compound  symmetry  case  functional  remark  result
Si  -  pair made of N at a substitutional site and S at a substitutional site, charge 0, spin 1/2, about C3v symmetry, nucleus: Si with 4 Si at 2.35 to 2.41 Å, 5.92 Å from the atom with the most spin, mean of 6 alike  PBEsol on HSE06 geometries  the cell is far too small for this state; sensitive to the k-mesh  net spin on the atom (in its Voronoi cell) 0.007 electrons
monoclinic HfO2  P21/c  Zr on Hf's site next to interstitial O, charge +1, spin 1/2, about C1 symmetry, nucleus: Hf with 8 O at 2.04 to 2.78 Å, 2.78 Å from the atom with the most spin  r2SCAN on HSE06 geometries  this charge is never the stable one  net spin on the atom (in its Voronoi cell) -0.002 electrons
4H-SiC  -  pair made of P incorporated on the Si sublattice and vanadium incorporated on the Si sublattice, 4H polytype, charge 0, spin 1, on the quasi-cubic site of Si and the quasi-cubic site of Si, about C1 symmetry, nucleus: Si with 4 C at 1.84 to 1.90 Å, 3.09 Å from the atom with the most spin  r2SCAN on HSE06 geometries  -  net spin on the atom (in its Voronoi cell) 0.011 electrons
GaAs (gallium arsenide)  -  pair made of an As-on-Ga antisite and a Ga-on-As antisite, charge +1, spin 1/2, about Cs symmetry, nucleus: Ga with 4 As at 2.45 to 2.47 Å, 6.17 Å from the atom with the most spin, mean of 2 alike  HSE06 hybrid DFT  probably depends on the cell's size; sensitive to the k-mesh  net spin on the atom (in its Voronoi cell) 0.019 electrons; net s spin on the atom (in its PAW sphere) 0.001 electrons; net p spin on the atom (in its PAW sphere) 0.014 electrons; net d spin on the atom (in its PAW sphere) 0.004 electrons
ordered Hf$_{0.5}$Zr$_{0.5}$O$_2$  Pc  pair made of Al incorporated on the Zr sublattice and Y incorporated on the Hf sublattice, polar orthorhombic phase, Hf and Zr in alternate (001) planes, charge -1, spin 1/2, about C1 symmetry, nucleus: Hf with 7 O at 2.01 to 2.29 Å, 3.22 Å from the atom with the most spin  r2SCAN on HSE06 geometries  this charge is never the stable one  net spin on the atom (in its Voronoi cell) -0.003 electrons